DFT results

* α-quartz SiO$_{2}$ (P3$_{2}$21), Ag at an interstitial site (Ag$_\text{i}$), ground-state configuration in each charge state: DD-r2SCAN (remark: a doubtful state; not checked against measurements) relaxation volume of the defect with charge -1, electron chemical potential at the VBM 47.9 Å^3, relaxation volume for q = -1, E$_{F}$ at the CBM 27.3 Å^3, formation energy shift per percent of tensile biaxial (001) strain, q = -1, at E$_{F}$ = E$_{V}$ -199 meV/%, dE_f/dε for uniaxial stress ∥ [100] (ε > 0 in tension, q = -1, E$_{F}$ = E$_{VBM}$, min. over orientations) -125 meV/%, maximum strain derivative of the defect formation energy over orientations, uniaxial tension along [100], charge state -1, Fermi level at the VBM -22 meV/%